First-principles data

crystal; space group; case; method; remark; formation energy E_f [eV]
ScGa2AlN4; P-42m; neutral Sc-on-Al antisite, 32-atom cell, from the pure elements; PET-OMat-S (machine-learned potential); -; -0.3
PtPdSi (platinum palladium silicide); I-4m2; neutral silicon-on-platinum antisite, under +3% of biaxial strain in the (001) plane, 24-atom cell, from the pure elements; DFT (PBE); doubtful: it includes the strain energy of another functional's geometry; 2.2
GeSc2Te4; I-4m2; neutral scandium vacancy (site 1 of 2), 35-atom cell, from the pure elements; MACE-MPA-0 (machine-learned potential); -; 3.2
Hf3ZrO8 (hafnium zirconium oxide); I-42m; neutral hafnium vacancy (site 2 of 2), 24-atom cell, from the pure elements; MACE-MPA-0 (machine-learned potential); -; 15.9
CdZn2S3 (cadmium zinc sulfide); P3m1; neutral sulfur vacancy (site 4 of 6), 36-atom cell, from the pure elements; DFT (PBE); -; 2.0
Au-Ag-Cu-Sn compound AuAg3Cu8Sn4; Cm; neutral gold-on-silver antisite (next to 2 Ag, 1 Au, 5 Cu and 4 Sn), 32-atom cell, from the pure elements; DFT (PBE); -; -0.2
Zr4WC5; R-3m; neutral H interstitial, 30-atom cell, from the pure elements; WC; doubtful: it includes the strain energy of another functional's geometry; 0.5
NaLiSc2Te4 (sodium lithium scandium telluride); P4/mmm; neutral lithium vacancy, 32-atom cell, from the pure elements; DFT (PBE); -; 2.2
TiNbAlC; P-3m1; neutral Al vacancy, 32-atom cell, from the pure elements; PET-OMat-S (machine-learned potential); -; 2.7
LiZnSb (lithium zinc antimonide); Cmc21; neutral zinc interstitial, 24-atom cell, from the pure elements; SevenNet-l3i5 (machine-learned potential); -; 1.1
Mg2HfSiO6; R3; neutral magnesium-on-silicon antisite, 40-atom cell, from the pure elements; DFT (PBE); doubtful: it includes the strain energy of another functional's geometry; 5.4
MoW3Te8 (molybdenum tungsten telluride); Pm; neutral tungsten vacancy (site 1 of 3), 24-atom cell, from the pure elements; PET-MAD-S 1.6 (machine-learned potential); doubtful: it includes the strain energy of another functional's geometry; 1.5
LaSi2TaO8; I-4m2; neutral silicon vacancy (site 2 of 2), 48-atom cell, from the pure elements; DFT (PBEsol); -; 8.4
ZrMo2; I41/amd; neutral Zr vacancy, under -0.8% of biaxial strain in the (001) plane, 24-atom cell, Zr-rich; r2SCAN meta-GGA; doubtful: it includes the strain energy of another functional's geometry; 5.5
In2Ga3Al2As7; P1; neutral In-on-Al antisite (site 2 of 2), 28-atom cell, from the pure elements; SevenNet-l3i5 (machine-learned potential); -; 0.5
InGaBAs3; P3m1; neutral indium-on-gallium antisite, 24-atom cell, from the pure elements; DFT-LDA; doubtful: it includes the strain energy of another functional's geometry; 0.4
Cu3Se2 (copper selenide); Cm; neutral copper vacancy (8-fold site), 30-atom cell, Cu-rich; DFT (PBE); -; 0.1
Au-Cu-Al compound AuCuAl4; I422; neutral aluminum-on-gold antisite, 24-atom cell, from the pure elements; PET-OMat-S (machine-learned potential); -; 0.9
Rh2O3 (rhodium oxide); R-3c; neutral oxygen vacancy, 40-atom cell, Rh-rich; WC; doubtful: it includes the strain energy of another functional's geometry; 1.8
Al8As7Sb; Pm; neutral Sb-on-As antisite (site 6 of 7), 32-atom cell, from the pure elements; r2SCAN meta-GGA; -; 1.0
Ir-Al compound IrAl; P3m1; neutral aluminum vacancy (site 3 of 4), under -3% of biaxial strain in the (0001) plane, 32-atom cell, Ir-rich; r2SCAN meta-GGA; -; 0.6
ScNbC2 (scandium niobium carbide); R-3m; neutral niobium vacancy, 28-atom cell, from the pure elements; MACE-MPA-0 (machine-learned potential); -; 7.4
In4Ga3AlN8 (indium gallium aluminum nitride); P-4; neutral gallium vacancy (site 2 of 2), 32-atom cell, from the pure elements; PET-OMat-S+D3(BJ) (machine-learned potential); -; 6.9
Pd4Al3Si; R3; neutral Al-on-Si antisite, 32-atom cell, from the pure elements; DFT (PBE); -; -1.0